First-principles data

| Compound | Symmetry | System | Method | Remark | Zr-91 spin-dipolar hyperfine constant A_dip (A∥ = A_iso + 2A_dip) [MHz] |
|---|---|---|---|---|---|
| monoclinic ZrO2 | P21/c | N on O's site next to interstitial H, charge -1, spin 1/2, on the O site with 3 Zr at a mean 2.09 Å, about C1 symmetry, nucleus: Zr with 7 O at 2.09 to 2.27 Å, 3.3 Å from the atom with the most spin | r2SCAN on HSE06 geometries | hardly checked against measurements for such a metal; this charge is never the stable one; the orbital term is left out, and may be large; the isotropic part lacks core polarization; in a test radical the isotropic part was over 25% off the all-electron value | -5.69 |